DFT results

When the Pt3Se4Te2(010) surface (C2/m) (3.9 Å thick layer) is calculated with DFT (LDA), the density of states within about 0.2 eV of the Fermi level is 0.240 states/eV per atom.

When the corundum-type dititanium trioxide(0001) surface (R-3c) (7.0 Å thick layer) is calculated with DFT-PBE, the density of states within about 0.2 eV of the Fermi level is 1.255 states/eV per atom.